First-principles data

We ran r2SCAN+U on Fr2RbV3F12 (R-3) and found that its formation energy is -3.21 eV per atom.